amorphous InGaZnO4 (cooled at 3 K/ps), Zn atom (bonded to 4 O; 3.31 Å from the defect) at interstitial H (charge -1; as H on metal; nearest metals Ga at 1.6 Å, In at 2.1 Å, Zn at 2.6 Å, Zn at 3.2 Å and Zn at 3.3 Å); HSE06 on r²SCAN geometries (remark: such values missed their lab check; a learned potential made the glass; usually not the lowest form at this charge; includes a lasting rearrangement of the glass); quadrupole coupling C_Q of ⁶⁷Zn -13.7 MHz
non-crystalline In–Ga–Zn oxide with [In]:[Ga]:[Zn] = 1:3:6, Zn atom (neighbours O at 1.91, 1.96 and 2.01 Å; H at 1.71 Å; nearest metal Zn at 2.89 Å; 1.71 Å from the defect) at interstitial H (charge -1; as H on metal; nearest metals Zn at 1.7 Å, In at 1.8 Å, In at 2.7 Å, Zn at 3.3 Å and In at 3.4 Å); HSE06 on r²SCAN geometries (remark: such values missed their lab check; a learned potential made the glass; usually not the lowest form at this charge; the sign means little, as η is near 1); quadrupole coupling C_Q of ⁶⁷Zn 19.9 MHz; field-gradient asymmetry η 0.98
non-crystalline In–Ga–Zn oxide with [In]:[Ga]:[Zn] = 2:1:3, Zn atom (bonded to 4 O at 1.90 to 2.05 Å), quenched structure 2, no defects; HSE06 on r²SCAN geometries (remark: such values missed their lab check; a learned potential made the glass); quadrupole coupling C_Q of ⁶⁷Zn -22.5 MHz
amorphous ternary oxide containing gallium and zinc in a mole ratio of 1 to 5, Zn atom (with a share of the trapped electrons; neighbours O at 2.00, 2.00 and 2.18 Å; nearest metal Zn at 2.41 Å; 2.6 Å from the defect) at interstitial H (charge -1; as a hydroxyl; nearest metals Zn at 2.5 Å, Zn at 2.5 Å, Zn at 2.6 Å, Zn at 2.6 Å and Zn at 3.1 Å); LAK on r²SCAN geometries (remark: such values missed their lab check; a learned potential made the glass; metals trap two of the electrons, and in HSE06 such forms are almost never as stable as charge +1; includes a lasting rearrangement of the glass); quadrupole coupling C_Q of ⁶⁷Zn 19.7 MHz; field-gradient asymmetry η 0.38
amorphous In-Ga-Zn oxide (In:Ga:Zn = 1:1:4), Zn atom (bonded to 4 O; 3.64 Å from the defect) at an O vacancy holding two H (charge +2; as one H on metal and a hydroxyl; the missing O was bonded to 2 Ga and 1 Zn; nearest metals Ga at 1.8 Å, Zn at 1.9 Å, Ga at 2.0 Å, Ga at 3.2 Å and Ga at 3.4 Å); DFT-r2SCAN (remark: such values missed their lab check; a learned potential made the glass); quadrupole coupling C_Q of ⁶⁷Zn -18.3 MHz; field-gradient asymmetry η 0.45
amorphous ternary oxide containing indium and zinc in a mole ratio of 1 to 3, Zn atom (bonded to 4 O; 3.63 Å from the defect) at interstitial H (charge -1; as a hydroxyl; nearest metals Zn at 2.3 Å, Zn at 2.4 Å, Zn at 2.5 Å, Zn at 2.7 Å and Zn at 2.9 Å); DFT-r2SCAN (remark: such values missed their lab check; a learned potential made the glass; it may ionize in a larger cell; metals trap two of the electrons, and in HSE06 such forms are almost never as stable as charge +1; includes a lasting rearrangement of the glass); quadrupole coupling C_Q of ⁶⁷Zn -17.5 MHz; field-gradient asymmetry η 0.56
non-crystalline In–Ga–Zn oxide with [In]:[Ga]:[Zn] = 1:1:2, Zn atom (bonded to 4 O at 1.96 to 2.05 Å), quenched structure 5, no defects; DFT-r2SCAN (remark: such values missed their lab check; a learned potential made the glass); quadrupole coupling C_Q of ⁶⁷Zn 22.5 MHz; field-gradient asymmetry η 0.66
non-crystalline In–Ga–Zn oxide with [In]:[Ga]:[Zn] = 2:1:2, Zn atom (neighbours O at 1.93, 2.01 and 2.03 Å; H at 1.67 Å; nearest metal Zn at 2.74 Å; 1.67 Å from the defect) at an O vacancy holding one H (charge +1; as H on metal; the missing O was bonded to 1 In, 1 Ga and 2 Zn; nearest metals Zn at 2.0 Å, Zn at 2.0 Å, Ga at 2.2 Å, In at 2.9 Å and Zn at 3.1 Å); LAK on r²SCAN geometries (remark: such values missed their lab check; a learned potential made the glass; includes a lasting rearrangement of the glass); quadrupole coupling C_Q of ⁶⁷Zn 23.5 MHz; field-gradient asymmetry η 0.32